{"formula": "diamond cubic Si", "sg": "Fd-3m", "case": "neutral H interstitial, 32-atom cell", "xc": "PBE", "largest shift of a host atom [Å]": 0.434}
{"formula": "ordered Zn2Sn0.5Si0.5O4", "sg": "I-4", "case": "O_i^{0}, 28-atom cell", "xc": "PBEsol", "largest shift of a host atom [Å]": 0.462}
{"formula": "MgSc2Ga2", "sg": "P4/mbm", "case": "neutral Ga interstitial, 30-atom cell", "xc": "PBEsol", "largest shift of a host atom [Å]": 0.682}
{"formula": "TiSn3Se8", "sg": "P-3m1", "case": "neutral Cu interstitial, 36-atom cell", "xc": "PBE+D3(BJ)", "largest shift of a host atom [Å]": 0.307}
{"formula": "Sn3S5Se", "sg": "P3m1", "case": "Sn_i^{0}, 36-atom cell", "xc": "PBE+D3(BJ)", "largest shift of a host atom [Å]": 0.442}
{"formula": "scheelite-type barium tungsten oxide", "sg": "I41/a", "case": "O_i^{0}, 24-atom cell", "xc": "PBE", "largest shift of a host atom [Å]": 0.855}
{"formula": "rock-salt muriate of potash", "case": "K_i^{0}, 32-atom cell", "xc": "PBE", "largest shift of a host atom [Å]": 0.537}
{"formula": "Mo2CB", "sg": "R-3m", "case": "neutral B interstitial, 28-atom cell", "xc": "LDA", "largest shift of a host atom [Å]": 0.287}
{"formula": "In2NAs", "sg": "P-4m2", "case": "As_i^{0}, 32-atom cell", "xc": "PBEsol", "largest shift of a host atom [Å]": 0.890}
{"formula": "ordered In0.5GaAl0.5O3", "sg": "R3", "case": "Li_i^{0}, 40-atom cell", "xc": "PBEsol", "largest shift of a host atom [Å]": 0.287}
{"formula": "WSiC2", "sg": "P63mc", "case": "neutral Si interstitial, 32-atom cell", "xc": "PBEsol", "largest shift of a host atom [Å]": 0.711}
{"formula": "molybdenum mononitride", "sg": "P63/mmc", "case": "N_i^{0}, 32-atom cell", "xc": "LDA", "largest shift of a host atom [Å]": 0.481}